Simulation summary

LDA predicts that a neutral Sb-on-Bi antisite in Ge2BiSbTe5 in Cm, monoclinic (pure-element reservoirs, 36-atom supercell) (remark: doubtful: it includes the strain energy of another functional's geometry) has an E_form of 0.2 eV. MACE-MPA-0 (machine-learned potential) predicts that a neutral H interstitial defect in rutile-type ruthenium dioxide (24-atom host supercell, O-rich regime) has an E_form of -0.5 eV. optB88-vdW predicts that a neutral N vacancy (site 4 of 4) in Ti7NbN8 in C2/m, monoclinic (pure-element reservoirs, 32-atom supercell) (remark: doubtful: it includes the strain energy of another functional's geometry) has an E_form of 2.6 eV. RPBE predicts that a neutral O vacancy (2-fold site) in thortveitite-type manganese pyrovanadate (pure-element reservoirs, 33-atom supercell) (remark: not the ground state; doubtful: it includes the strain energy of another functional's geometry) has an E_form of 3.9 eV. PBE predicts that a neutral Cu vacancy in Cu2O in Pn-3m (24-atom cell, O-rich) (remark: doubtful: it includes the strain energy of another functional's geometry) has an E_form of -0.6 eV. r2SCAN+SOC gives a neutral Zn vacancy (site 2 of 2) in Hg2ZnTe3 in P1, triclinic (pure-element reservoirs, 24-atom supercell) (remark: doubtful: it includes the strain energy of another functional's geometry) an E_form of 1.9 eV. RPBE predicts that a neutral Ca vacancy in CaPd3O4 in Pm-3n, cubic (pure-element reservoirs, 32-atom supercell) (remark: doubtful: it includes the strain energy of another functional's geometry) has an E_form of 6.0 eV. r2SCAN gives a neutral K vacancy in antifluorite potassium telluride (24-atom host supercell, K-rich regime) an E_form of 3.0 eV. rSCAN gives a neutral Al vacancy (site 5 of 5) in NbMoAl10 in P312, trigonal (pure-element reservoirs, 36-atom supercell) (remark: doubtful: it includes the strain energy of another functional's geometry) an E_form of 2.4 eV. PBE+D3(BJ) predicts that a neutral Bi-on-Sb antisite (next to 6 Te) in Bi2Sb2SeTe5 in Cm (30-atom cell, from the pure elements) has an E_form of -0.3 eV. PET-OMat-S+D3(BJ) (machine-learned potential) predicts that a neutral S vacancy (site 1 of 4) in W2MoS4Se2 in Cm (27-atom cell, from the pure elements) has an E_form of 3.5 eV. PBEsol predicts that a neutral B vacancy in CoNiB in Fmmm, orthorhombic (in-plane biaxial strain of -2.4%, (100)-oriented ({001} in the tetragonal setting), supercell size 24 atoms, elemental reference states) has an E_form of 1.6 eV. LDA gives a neutral N interstitial in rock-salt ZrN in Fm-3m (32-atom cell, N-rich) (remark: doubtful: it includes the strain energy of another functional's geometry) an E_form of 2.1 eV. optB86b-vdW predicts that a neutral S vacancy in niobium disulfide (NbS2) in P63/mmc, hexagonal (24-atom host supercell, S-rich regime) (remark: doubtful: it includes the strain energy of another functional's geometry) has an E_form of 2.7 eV. PET-OMAD-S (machine-learned potential) gives a neutral N-on-C antisite in HfZrCN in R3m, rhombohedral (referenced to the elemental phases, 28 atoms per supercell, biaxial ε∥ = +2% in (0001)) an E_form of -1.8 eV. rev-vdW-DF2 gives a neutral Ge-on-Te antisite in Ge2STe in R3m, rhombohedral (pure-element reservoirs, 28-atom supercell) (remark: doubtful) an E_form of 1.6 eV.